Simulation summary

## O vacancy in the vicinity of the a-InGaZnO₄/a-SiO₂ interface (model no. 2), 0.5 Å into the amorphous InGaZnO4 from interface 1
HSE06 hybrid DFT results
remark: one site in one model; one charge is only metastable; the glass itself may hold the carrier; includes a wider rearrangement of the stack; a lower structure may be missing; this method missed its lab check
ε(+2/+1) − E_VBM, a-InGaZnO₄: 3.08 eV
ε(+2/0) − E_VBM, a-InGaZnO₄: 2.80 eV

## oxygen vacancy near the a-Al₂O₃/a-InGaZnO₄ interface, 3.9 Å into the amorphous InGaZnO4 from interface 2, at a site bonded to 3 Ga + 1 Zn
TASK results
remark: one site in one model; a metastable level in HSE06; the glass itself may hold the carrier; an unsure charge correction; the same calculation in HSE06 missed its lab check
ε(+1/0) − E_VBM, a-InGaZnO₄: 1.97 eV